DFT results

amorphous In-Ga oxide (In:Ga = 1:5), O atom (neighbours Ga at 1.85 Å (which has 4 O), Ga at 1.88 Å (4 O), Ga at 1.97 Å (4 O); 2.48 Å from the defect) at an O vacancy (charge +2; the missing O was bonded to 4 Ga; nearest metals Ga at 2.1 Å, Ga at 2.3 Å, Ga at 2.4 Å, Ga at 2.7 Å and Ga at 3.1 Å) / r2SCAN with a full core hole (remark: such values missed their lab check; a learned potential made the glass; includes a lasting rearrangement of the glass) / O K-edge NEXAFS onset shift referenced to the same atom without the defect -0.11 eV / O K-edge absorption centroid shift relative to the same atom without the defect -0.28 eV
low-density a-InGaZnO4 model with ρ = 4.75 g·cm⁻³, O atom (of those within 4 Å) whose 1s level changes most at an O vacancy (charge +2) / r2SCAN with a full core hole (remark: such values missed their lab check; a learned potential made the glass; some sites aren't minima in HSE06; some sites include a lasting rearrangement of the glass) / ΔE_onset at the O K absorption edge (same atom, with defect minus without), mean over the 3 sites with 3 In + 1 Zn coordination -0.59 eV / ΔE_onset at the O K absorption edge (same atom, with defect minus without), mean over the 6 sites with 1 In + 2 Ga coordination -0.49 eV / per-atom defect-induced shift of the O K-edge onset, averaged over the 5 O sites coordinated by 1 In, 1 Ga and 1 Zn 0.21 eV / 36-site average of the O K-edge NEXAFS centroid shift with respect to the same atom in the defect-free cell -0.08 eV / O K-edge XAS center-of-mass shift relative to the same atom with no defect (bottom of the range over 36 sites) -0.57 eV / O K-edge absorption centroid shift relative to the same atom without the defect, maximum over 36 sites 0.42 eV